Computed values

## ordered In₀.₂₅Ga₀.₇₅Se (P2₁/m, no. 11), neutral In vacancy, supercell of 32 atoms
PBE results
calculated occupied-unoccupied gap: 0.000 eV

## Pt6Au5Zn (P-6m2)
LDA+SOC results
density of electronic states g(E) within roughly 0.4 eV on either side of the Fermi level: 0.532 states/eV per atom

## Ga₄C (gallium carbide) (R3̄m, no. 166), neutral interstitial Li, 30-atom supercell, Ga-rich conditions
PBEsol results
remark: doubtful: it includes the strain energy of another functional's geometry
energy of formation: -1.18 eV

## CdI2-type MgI₂, 2D slab, 2-layer
r²SCAN+D3(BJ) results
electron affinity χ: 2.48 eV

## TiNbSi₄ (titanium niobium silicide) (Amm2, no. 38), (010) surface, 7.0 Å thick layer
PBE+D2 results
density of electronic states g(E) within roughly 0.2 eV on either side of the Fermi level: 0.485 states/eV per atom

## LiAg₂Cd intermetallic (Fm3̄m, no. 225), (110) surface, 4.6 Å thick layer
PBE+D3(BJ) results
remark: doubtful: it includes the strain energy of another functional's geometry
surface energy γ: 1.12 J m⁻²

## ordered W₀.₂₅Mo₀.₇₅Co (P6̄m2, no. 187)
PBE results
remark: doubtful
density of electronic states g(E) within roughly 0.4 eV on either side of the Fermi level: 1.144 states/eV per atom
maximum local spin moment: 0.555 Bohr magnetons

## ZrTi2N3 (I4/mmm), W substituting for Ti, 1 in 10
PBE results
energy of substitution: 3.36 eV